Computed values

| Compound | Symmetry | Theory | Result | experimental value |
|---|---|---|---|---|
| aluminium orthoborate (AlBO3) | P2_13 | r2SCAN meta-GGA | mass density 3.48 g/cm^3; formation energy with respect to competing phases 168 meV/atom; cohesive energy (E_coh) 6.45 eV/atom | - |
| LaMnSiF | P4/nmm | r2SCAN meta-GGA | mass density 5.48 g/cm^3; formation energy with respect to competing phases 2 meV/atom; cohesive energy (E_coh) 5.09 eV/atom; density of states at the Fermi level 0.08 per eV per atom | - |
| Nd2CrO4 | I4/mmm | r2SCAN meta-GGA | mass density 6.88 g/cm^3 | - |
| YFe2B2 | I4/mmm | r2SCAN meta-GGA | mass density 6.19 g/cm^3; cohesive energy (E_coh) 5.51 eV/atom; density of states at the Fermi level 0.33 per eV per atom | - |
| BaLaFe2O6 | Fm-3m | r2SCAN meta-GGA | mass density 6.67 g/cm^3; formation energy with respect to competing phases 53 meV/atom; cohesive energy (E_coh) 5.71 eV/atom; density of states at the Fermi level 0.15 per eV per atom | - |
| Ba3Pb2Fe4O11 | I4/mmm | r2SCAN meta-GGA | mass density 6.63 g/cm^3; cohesive energy (E_coh) 5.12 eV/atom | - |
| beryllium aluminum oxide (BeAl2O4) | Fd-3m | r2SCAN meta-GGA | mass density 3.71 g/cm^3; formation energy with respect to competing phases 54 meV/atom; cohesive energy (E_coh) 6.37 eV/atom | BeAl2O4 (Pnma): density 3.7 g/cm³ |
| LaCoO2F | P4/mmm | r2SCAN meta-GGA | mass density 6.77 g/cm^3; formation energy with respect to competing phases 323 meV/atom; cohesive energy (E_coh) 5.69 eV/atom | - |
| Ra4Sb2O | I4mm | r²SCAN+rVV10 | mass density 7.03 g/cm^3; formation energy with respect to competing phases -65 meV/atom; cohesive energy (E_coh) 3.81 eV/atom | - |
| Heusler Co2MnSi | - | r2SCAN meta-GGA | mass density 7.66 g/cm^3; formation energy with respect to competing phases -122 meV/atom; cohesive energy (E_coh) 4.83 eV/atom; density of states at the Fermi level 0.28 per eV per atom | - |
| barium aluminum borate difluoride (BaAl(BO3)F2) | P-62c | r2SCAN meta-GGA | mass density 4.47 g/cm^3; formation energy with respect to competing phases -22 meV/atom; cohesive energy (E_coh) 6.21 eV/atom | - |
| CaYMn2Si2 | P4mm | r2SCAN meta-GGA | mass density 4.10 g/cm^3; formation energy with respect to competing phases 41 meV/atom; cohesive energy (E_coh) 4.22 eV/atom; density of states at the Fermi level 0.76 per eV per atom | - |
| La2Mn2Si2O | P4_2/nmc | r2SCAN meta-GGA | mass density 5.46 g/cm^3; cohesive energy (E_coh) 5.03 eV/atom; density of states at the Fermi level 0.579 per eV per atom | - |
| Ba2FeF6 | I4/mmm | r²SCAN+U | mass density 5.34 g/cm^3; formation energy with respect to competing phases 6 meV/atom | - |
| LaMnSbO | P4/nmm | DFT (PBE) | mass density 6.46 g/cm^3; formation energy with respect to competing phases -14 meV/atom; cohesive energy (E_coh) 5.19 eV/atom | - |
| K6AlMoO4F7 | P3m1 | r2SCAN meta-GGA | mass density 2.79 g/cm^3; cohesive energy (E_coh) 4.61 eV/atom | - |
| Cr3WO6 | R-3 | r²SCAN+U | mass density 7.08 g/cm^3; formation energy with respect to competing phases 65 meV/atom | - |
| YZnAsO | P6_3mc | r2SCAN meta-GGA | mass density 5.75 g/cm^3; formation energy with respect to competing phases 109 meV/atom; cohesive energy (E_coh) 4.74 eV/atom | - |
| RaFe2As2 | I4/mmm | r2SCAN meta-GGA | mass density 7.20 g/cm^3; formation energy with respect to competing phases -84 meV/atom; cohesive energy (E_coh) 3.93 eV/atom; density of states at the Fermi level 0.05 per eV per atom | - |
| CuNi3O4 | P4/nmm | r2SCAN meta-GGA | mass density 6.88 g/cm^3; formation energy with respect to competing phases 51 meV/atom; cohesive energy (E_coh) 4.67 eV/atom | - |
| MnCl | Pm-3m | r²SCANh | mass density 4.41 g/cm^3 | - |
| NdCr2AsO | I41/amd | BEEF-vdW | mass density 6.58 g/cm^3 | - |
| alpha-MnAs | P63/mmc | r2SCAN meta-GGA | mass density 6.21 g/cm^3; formation energy with respect to competing phases -66 meV/atom; cohesive energy (E_coh) 3.50 eV/atom; density of states at the Fermi level 0.40 per eV per atom | density 6.17 g/cm³ (powder, 293 K) |
| BaAc2O4 | I-42d | DFT (PBE) | mass density 8.65 g/cm^3; formation energy with respect to competing phases 109 meV/atom; cohesive energy (E_coh) 6.08 eV/atom | - |